Simulation summary

* bare Ir(111), surface Ir atom (bonded to 9 Ir, and to W of the adsorbate; 0.1 Å above the adsorbate-free surface's top heavy atom) beside reacted WOCl4 (split into Cl3OW (on Ir) and Cl (on Ir)), coverage 0.98 per nm²: r²SCAN+rVV10 (remark: other products may be lower) shortest bond length Ir-Ir 2.62 Å, longest bond length Ir-Ir 2.86 Å, bond length Ir-W (to the adsorbate) 2.40 Å
* shorted PbZr0.5Ti0.5O3 FeCAP (P4mm phase, (001) orientation) with SrO-terminated SrNbO3(001) on both sides, 17 cation planes thick, ending in (Zr,Ti)O2, ordered alloy, cubic perovskite SrNbO3 strained to fit the film, abrupt single-domain model: r²SCAN+rVV10 (remark: not checked against measurements) lower principal strain of the electrode to fit the film (positive if tensile) -0.9 %, higher principal strain of the electrode to fit the film (positive if tensile) -0.9 %
* Al2Ti (Cmmm), antisite disorder, long-range order parameter 0.74, where 1 is ordered and 0 random: r²SCAN on PBEsol geometries (remark: run without spin, though such a defect may be magnetic) rough share of the projected density of states at the Fermi level (on Ti) 90 %, rough share of the projected density of states at the Fermi level (on Al) 10 %
* rutile-phase TiO2 containing 1 Ba and 2 Ta in place of Ti atoms per 16 formula units, most stable configuration found, fully relaxed cell, P1 symmetry, parent rutile axes a ≤ b, monodomain response at 0 K and fixed strain: LDA (remark: the same calculation in r2SCAN+rVV10 missed its lab check; the rutile cell is partly reconstructed; the rutile cell can't hold a distortion that may lower it; the cell is polar, so this may be a frozen ferroelectric's response; undoped rutile TiO2 comes out much too soft) mean static permittivity 144, static permittivity along a 93.4, static permittivity along b 115, static permittivity along c 223
* β-ZrF4(-111), reaction Zr* + 4 F* + HBr(g) → Zr vacancy + ZrF3Br(g) + HF(g) at a top Zr atom (originally bonded to 6 F), 1.80 nm² cell: r²SCAN+rVV10 (remark: this method missed its lab check on which materials etch) overall reaction energy per atom removed 2.92 eV
* bare TiN(100), ordered monolayer of the carboxylic acid C7H6O2 (R-COOH → RCOO* + ½ H2, R = phenyl), 3.74 molecules per nm², 1 per cell: rev-vdW-DF2 (remark: not checked against measurements) reaction energy per molecule (from the uncoated surface and the gas, negative if favourable) -2.56 eV, reaction energy per area (from the uncoated surface and the gas, negative if favourable) -9.5 eV/nm², work function of the uncoated surface 3.20 eV
* amorphous phase of In-Ga-Zn-O with 2:1:1 cation stoichiometry, O atom (bonded to 1 In, 1 Ga and 1 Zn; 3.68 Å from the defect) at an O vacancy holding two H (charge +2; as one H on metal and a hydroxyl; the missing O was bonded to 1 In, 1 Ga and 2 Zn; nearest metals In at 1.8 Å, Zn at 2.0 Å, Zn at 2.2 Å, Ga at 2.4 Å and Zn at 3.6 Å): r2SCAN (remark: such values missed their lab check; a learned potential made the glass) quadrupole coupling C_Q of ¹⁷O -4.12 MHz, field-gradient asymmetry η 0.77
* reaction MoCp(NO)* → Mo(Cp)* + NO* on Mo(110): r²SCAN+rVV10//rev-vdW-DF2 (remark: this method puts whole depositions too far uphill) reaction energy (each species adsorbed separately) 0.19 eV